Simulation summary

Fe1 Nb14 W1 (P4/mmm), neutral vacancy on the Nb sublattice (VNb) (site 2 of 5), 32-site supercell by HSE → density of states within about 0.4 eV of the Fermi energy 0.830 states/eV per atom